Simulation summary

- trigonal SnGe₅Se₅Te (#156), Bi_Sn defect, 1 in 4: TM (remark: doubtful: it includes the strain energy of another functional's geometry) substitution energy 0.71 eV
- orthorhombic In₂GaAl₂As₅ (#44), (010) surface, 4.1 Å film: PBEsol electron affinity 3.85 eV
- rhombohedral Mg₂Sc₃MnS₈ (#166): HSE06 density of states within about 0.4 eV of the Fermi level 0.131 states/eV per atom, spin polarisation near the Fermi level 99.93 %, largest spin moment on one atom 4.169 μB
- rhombohedral IGZO (#160), Fe_Ga defect, 1 in 7: AM05 net spin moment of the cell 5 μB, largest spin moment on one atom 3.909 μB
- Fe3Te4 (R-3): r2SCAN lattice constant a 10.04 Å, lattice constant c 11.24 Å
- monoclinic Mg₃ZnAl (#12), (100) surface, 10.4 Å film: LDA (remark: doubtful: it includes the strain energy of another functional's geometry) surface energy 0.70 J/m2
- orthorhombic Zr₂Sn (#62), (001) surface, 4.6 Å film: PET-MAD-S 1.6 (machine-learned potential) surface energy 1.70 J/m2
- orthorhombic BaCaCdSb₂ (#36), (100) surface, 9.4 Å film: r2SCAN+D3(BJ)-ATM electron affinity 2.80 eV